Simulation summary

compound  system  functional  remark  Eb = [n E_adatom/slab − E_cluster/slab − (n − 1) E_slab]/n [eV]  energy to remove one atom from the cluster as an isolated adatom [eV]  E/atom above the bulk metal [eV]  binding energy per atom relative to free atoms (positive = bound) [eV]
Re_2 cluster adsorbed on W(110)  lowest-energy isomer identified, without surface reaction  RPBE  the same calculation in r2SCAN+rVV10 missed its lab check  -0.09  -0.19  0.89  6.16